Computed values

When Zn4In4GaGe3 (P1) is calculated with DFT-PBEsol, the mean interatomic distance between germanium and its 4 nearest neighbouring atoms is 2.662 Å.